Calculated properties

formula; space group; theory; remark; V/N [Å³/atom]
ZrNb₂N; P4/nmm; GGA-PBEsol; -; 15
Li2SOH2; Pmn21; GGA-PBEsol; -; 11
V₂Pt; Fmmm; GGA-PBEsol; doubtful: it relaxed to a cell whose proportions differ from the given one's by over 8%; 14
Ti2MoAu; Fm-3m; PET-OMAD-S (machine-learned potential); -; 16
IrCoGe₂; P4/mmm; GGA-PBEsol; -; 13
La₂Y₃PdPt; P1̄; PET-OMat-S (machine-learned potential); -; 28
Ba₂NiCu; R3m; MACE-MPA-0 (machine-learned potential); -; 36
HfZrTi₂Cu₄Si₈; I4mm; PET-OMAD-S (machine-learned potential); -; 14
HfTiZnN; Cmcm; r²SCAN; -; 14
NbPd₂; I4/mmm; r²SCAN; -; 16
Sc₃Zr₃MnBiSb; P6̄; r²SCAN; -; 23
Cu₂TiF₆; P3̄1m; MS1; -; 12
LiAuS₂; C2/m; GGA-PBEsol; -; 19
Ti₂Ta₂Pt₄Al₃Cu₅; Fmm2; EAM (force field); doubtful: it relaxed to a cell whose proportions differ from the given one's by over 8%; 15
Sr₂Cu₃AuSn₄; P1; SevenNet-0 (machine-learned potential); -; 24
HfTaSb2; P21; GGA-PBEsol; -; 20